Relaxed structures from a DFT study of an ordered monolayer of the silanetriol C12H28O3Si (O-H* + R-Si(OH)3 → O-Si(OH)2R* + H2O, R = dodecyl) on α-quartz SiO2(10-10) with 7.6 vicinal silanols per nm²; 3.82 molecules per nm², 1 per cell

They can include metastable forms, forms that only their symmetry keeps from distorting, and reference structures, such as a clean host or a free molecule. Many lattices were held, and may come from another functional. Learned potentials proposed many of the starting structures, and made any amorphous part.

A slab (12 C, 30 H, 16 O and 7 Si atoms), relaxed in rev-vdW-DF2 with the first 10 atoms held:
65
Lattice="4.261 -2.3532 0 2.5992 4.7064 0 0 0 48" pbc="T T F"
O 2.27 1.44 1
H 1.326 1.627 1.058
H 5.245 3.174 1.15
O 3.294 -0.99 1.607
Si 2.844 0.477 2.166
O 4.239 1.069 2.729
O 1.736 0.404 3.334
O 2.328 3.493 3.897
Si 5.005 1.331 4.123
Si 1.142 -0.631 4.425
O 4.764 2.844 4.66
O 4.448 0.281 5.239
O 0.936 0.146 5.84
Si 5.002 -0.696 6.414
O 2.182 2.205 6.941
O 3.927 -0.729 7.638
O 4.555 2.27 8.083
Si 2.966 2.471 8.344
Si 3.341 -1.833 8.688
O 2.72 3.996 8.858
O 2.427 1.484 9.53
H 2.729 0.541 9.654
O 3.076 -1.051 10.106
H 1.506 1.801 10.817
O 5.163 -0.352 11.59
Si 3.748 -1.191 11.671
H 5.94 1.213 11.888
O 2.372 4.275 11.885
H 1.701 -0.447 12.8
H 3.141 1.685 12.766
C 2.771 -0.45 13.058
C 3.211 0.933 13.572
H 2.867 -1.187 13.88
H 4.273 0.905 13.879
H 1.285 1.335 14.465
H 2.534 3.512 14.459
C 2.352 1.379 14.758
C 2.674 2.779 15.276
H 2.464 0.643 15.58
H 3.745 2.836 15.553
H 3.571 -1.738 16.148
H 5.008 0.731 16.218
C 1.82 3.183 16.479
C 6.352 2.251 16.973
H 0.565 0.002 17.227
H 1.99 2.467 17.308
H 2.979 0.077 17.865
H 4.429 2.536 17.929
C 5.503 2.643 18.182
C 3.169 -0.644 18.685
H 4.242 -0.537 18.935
H 5.687 1.923 19.005
H 1.249 -0.369 19.647
H 2.403 1.878 19.598
C 2.322 -0.264 19.9
C 2.589 1.151 20.413
H 2.509 -0.99 20.717
H 3.662 1.254 20.666
H 6.121 1.339 21.349
H 4.933 -0.914 21.372
C 1.744 1.53 21.63
C 2.036 2.942 22.138
H 1.923 0.798 22.439
H 3.089 3.041 22.451
H 5.662 0.854 22.999

A slab (4 H, 14 O and 6 Si atoms), relaxed in rev-vdW-DF2 with the first 10 atoms held:
24
Lattice="4.261 -2.3532 0 2.5992 4.7064 0 0 0 48" pbc="T T F"
O 2.27 1.44 1
H 1.326 1.627 1.058
H 5.245 3.174 1.15
O 3.294 -0.99 1.607
Si 2.844 0.477 2.166
O 4.239 1.069 2.729
O 1.736 0.404 3.334
O 2.328 3.493 3.897
Si 5.005 1.331 4.123
Si 1.142 -0.631 4.425
O 4.762 2.843 4.663
O 4.436 0.288 5.236
O 0.939 0.15 5.836
Si 4.844 -0.731 6.434
O 1.906 2.197 7.202
O 3.563 -0.859 7.43
O 4.262 2.264 8.485
Si 2.665 2.543 8.599
Si 5.717 2.973 8.738
O 2.519 4.117 8.962
O 2.083 1.6 9.821
O 3.275 -0.814 10.074
H 2.813 0.068 10.093
H 1.131 1.66 10.071

A slab (12 C, 30 H, 16 O and 7 Si atoms), relaxed in rev-vdW-DF2 with the first 10 atoms held:
65
Lattice="4.261 -2.3532 0 2.5992 4.7064 0 0 0 48" pbc="T T F"
O 2.27 1.44 1
H 1.326 1.627 1.058
H 5.245 3.174 1.15
O 3.294 -0.99 1.607
Si 2.844 0.477 2.166
O 4.239 1.069 2.729
O 1.736 0.404 3.334
O 2.328 3.493 3.897
Si 5.005 1.331 4.123
Si 1.142 -0.631 4.425
O 4.764 2.844 4.66
O 4.458 0.283 5.246
O 0.925 0.143 5.84
Si 5.019 -0.696 6.416
O 2.223 2.169 6.916
O 3.964 -0.702 7.658
O 4.613 2.256 8.064
Si 3.018 2.467 8.301
Si 3.395 -1.838 8.686
O 2.796 4.005 8.788
H 2.73 0.594 9.642
O 2.479 1.548 9.551
O 3.155 -1.103 10.123
H 3.139 2.421 10.919
O 3.505 3.132 11.502
Si 2.528 -1.351 11.688
H 2.191 0.995 12.065
H 2.322 3.932 12.067
O 5.732 2.022 12.371
C 2.715 0.212 12.643
H 3.779 0.513 12.669
H 1.952 2.372 13.943
H 1.055 -0.035 14.04
C 2.128 0.229 14.069
H 2.621 -0.534 14.701
C 2.291 1.623 14.682
H 3.369 1.826 14.843
H 5.723 1.644 15.665
H 4.704 -0.681 15.803
C 1.52 1.863 15.978
C 5.97 0.941 16.486
H 2.78 3.463 16.713
H 1.834 1.141 16.757
H 2.532 -1.282 17.374
H 4.056 1.139 17.477
C 5.128 1.288 17.712
C 5.349 2.719 18.202
H 3.821 -1.842 18.444
H 5.357 0.578 18.532
H 1.908 0.518 19.072
H 3.427 2.947 19.172
C 4.498 3.089 19.417
C 2.127 -0.186 19.899
H 3.2 -0.044 20.134
H 4.713 2.384 20.245
H 1.313 2.327 20.76
H 0.213 0.067 20.885
C 1.288 0.197 21.119
C 1.536 1.63 21.591
H 2.612 1.76 21.81
H 1.502 -0.506 21.949
H 3.892 -0.435 22.616
C 4.972 -0.338 22.818
H 5.165 0.702 23.125
H 0.948 1.362 23.674

A slab (12 C, 30 H, 16 O and 7 Si atoms), relaxed in rev-vdW-DF2 with the first 10 atoms held:
65
Lattice="4.261 -2.3532 0 2.5992 4.7064 0 0 0 48" pbc="T T F"
O 2.27 1.44 1
H 1.326 1.627 1.058
H 5.245 3.174 1.15
O 3.294 -0.99 1.607
Si 2.844 0.477 2.166
O 4.239 1.069 2.729
O 1.736 0.404 3.334
O 2.328 3.493 3.897
Si 5.005 1.331 4.123
Si 1.142 -0.631 4.425
O 4.764 2.845 4.657
O 4.472 0.285 5.254
O 0.911 0.141 5.838
Si 5.033 -0.697 6.421
O 2.249 2.123 6.919
O 3.988 -0.689 7.678
O 4.674 2.212 7.935
Si 3.098 2.438 8.268
Si 3.421 -1.888 8.63
O 2.882 3.997 8.718
O 2.603 1.625 9.594
H 2.698 0.666 9.789
O 3.077 -1.307 10.121
H 2.261 2.926 10.808
O 6.059 1.086 11.515
Si 6.152 2.736 11.612
O 0.857 0.822 11.809
H 1.057 1.786 11.867
H 4.056 3.298 12.798
H 2.968 0.668 12.967
C 5.124 3.245 13.065
C 2.98 -0.143 13.716
H 5.218 2.415 13.794
H 4.028 -0.236 14.057
H 1.036 0.207 14.588
H 2.238 2.398 14.6
C 2.097 0.263 14.897
C 2.395 1.668 15.419
H 2.214 -0.475 15.716
H 3.467 1.747 15.688
H 5.879 1.849 16.296
H 4.73 -0.397 16.368
C 1.541 2.063 16.624
C 6.066 1.132 17.121
H 2.877 3.594 17.375
H 1.722 1.347 17.451
H 2.693 -1.047 18.025
H 4.142 1.412 18.075
C 5.214 1.517 18.331
C 5.478 2.934 18.842
H 3.951 -1.666 19.097
H 5.397 0.793 19.15
H 2.107 0.745 19.766
H 3.553 3.204 19.792
C 4.624 3.307 20.054
C 2.286 0.012 20.578
H 3.356 0.115 20.843
H 4.803 2.576 20.867
H 0.359 0.291 21.518
H 1.543 2.545 21.532
C 1.427 0.38 21.788
C 1.712 1.787 22.315
H 1.598 -0.36 22.593
H 2.761 1.883 22.64
H 5.329 -0.313 23.172

A slab (4 H, 14 O and 6 Si atoms), relaxed in rev-vdW-DF2 with the first 10 atoms held:
24
Lattice="4.261 -2.3532 0 2.5992 4.7064 0 0 0 48" pbc="T T F"
O 2.27 1.44 1
H 1.326 1.627 1.058
H 5.245 3.174 1.15
O 3.294 -0.99 1.607
Si 2.844 0.477 2.166
O 4.239 1.069 2.729
O 1.736 0.404 3.334
O 2.328 3.493 3.897
Si 5.005 1.331 4.123
Si 1.142 -0.631 4.425
O 4.764 2.844 4.662
O 4.449 0.283 5.238
O 0.925 0.145 5.837
Si 4.957 -0.706 6.424
O 2.105 2.179 7.034
O 3.804 -0.756 7.577
O 4.476 2.195 8.169
Si 2.884 2.452 8.44
Si 5.882 2.854 8.653
O 2.707 4.024 8.863
O 2.315 1.598 9.694
H 2.564 0.649 9.826
O 3.087 -0.993 10.054
H 2.742 -1.467 10.83
